We ran HSE06 on r²SCAN geometries on an O atom (bonded to 3 Zn; to 4 Zn without the defect; 3.97 Å from the defect) at an O vacancy with one H 3.9 Å away (charge -1; as H on metal; the missing O was bonded to 1 Ga and 3 Zn; the metals nearest to the vacant site are Zn at 1.5 Å, Zn at 1.6 Å, Zn at 1.8 Å, Zn at 2.0 Å and Zn at 3.3 Å) in non-crystalline Ga-Zn oxide of metal composition Ga:Zn = 1:2 (remark: such values missed their lab check; a learned potential made the glass; metals trap two of the electrons, and in HSE06 such forms are almost never as stable as charge +1) and found that its ¹⁷O QCC (C_Q) is 4.46 MHz.